Calculated properties

r²SCAN+rVV10 run on Chevrel-phase Mo3S4, point defect In_Mo, substitution level 1/12 (remark: doubtful: it includes the strain energy of another functional's geometry) finished: substitutional energy = 2.30 eV
WC run on SnGeTe2 in C2, no. 5, point defect Sb_Sn (site 2 of 3), substitution level 1/9 (remark: doubtful: it includes the strain energy of another functional's geometry) finished: substitutional energy = 0.74 eV
HSE06 run on Zr2Ni2P3 in P-1, no. 2, point defect Pd_Ni (site 1 of 2), substitution level 1/8 (remark: doubtful: it includes the strain energy of another functional's geometry) finished: substitutional energy = 0.31 eV
PBEsol run on In7GaAs4Sb4 in Pm, no. 6, point defect Si_As (site 1 of 4), substitution level 1/8 finished: substitutional energy = 0.94 eV
r²SCAN+SOC run on Hf6PdAs2 in P31m, no. 157, point defect Ta_Hf (4-fold site), substitution level 1/18 (remark: doubtful: it includes the strain energy of another functional's geometry) finished: substitutional energy = 0.53 eV
r2SCAN run on TaNb6Ru7 in P-1, no. 2, point defect W_Nb (8-fold site), substitution level 1/12 finished: substitutional energy = 1.16 eV
r²SCAN+SOC run on TiNbGaC in P-6m2, no. 187, point defect Ta_Nb, substitution level 1/8 (remark: doubtful: it includes the strain energy of another functional's geometry) finished: substitutional energy = -0.01 eV
HSE06 run on L21 ZrAu2In, point defect Zn_Au, substitution level 1/16 (remark: doubtful) finished: substitutional energy = 0.95 eV
r2SCAN run on Ti3C2Si MAX phase, point defect B_C, substitution level 1/16 finished: substitutional energy = 1.31 eV
r2SCAN run on ZrTe5 in Cmcm, Pd substituting for Zr, 1 in 6 (remark: doubtful: it includes the strain energy of another functional's geometry) finished: substitutional energy = 3.87 eV
MACE-MPA-0 (machine-learned potential) run on Zr3O in P6322, no. 182, point defect Nb_Zr, substitution level 1/18 finished: substitutional energy = 0.97 eV
HSE06 run on teepleite (Na2H4BO4Cl), point defect Te_Cl, substitution level 1/4 (remark: doubtful: it includes the strain energy of another functional's geometry) finished: substitutional energy = 4.23 eV